| Compound | Theory | Pb-L bond length in the reactant (L = leaving ligand, bound through O) [Å] | Total bond order to the leaving ligand (Wiberg-Mayer analysis) | k_rel (relaxed force constant) of the bond undergoing dissociation [N/m] | q_Bader(LG), reactant (LG = leaving group) [e] | Bond snapping energy (electronic, unrelaxed fragments) [kJ/mol] |
|---|---|---|---|---|---|---|
| the gas-phase reaction Pb(OiPr)2 → Pb(OiPr) + OiPr | PBE0-D3(BJ) | 2.090 | 0.79 | 241 | -0.63 | 318 |
| gas-phase reaction Pb(OH)4 → Pb(OH)3 + OH | PBE0-D3(BJ) | 2.046 | 0.74 | 278 | -0.52 | 257 |